First-principles data

With rev-vdW-DF2, we obtain for AlH(CH3) on acac-precovered (2.5 nm⁻²) Al-terminated RuAl(100) (1.61 nm² cell, acac: acetylacetonate) a shortest adsorbate-surface Al-Al bond length of 2.78 angstrom, a shortest Al–Ru bond length between adsorbate and surface of 3.04 angstrom, a shortest H–Al bond length between adsorbate and surface of 1.69 angstrom, a d(Al–C) in the adsorbate of 1.98 angstrom, a d(C–H) in the adsorbate of 1.10 angstrom and a d(Al–H) in the adsorbate of 2.01 angstrom.